With r2SCAN+rVV10, we obtain for B2 Ba1 O7 Sb2 (R32) a theoretical band gap of 2.88 eV.

Calculations on Al1 Si1 Te1 (R-3m) with optB86b-vdW yield a cell volume per atom of 27.2 Å³/atom.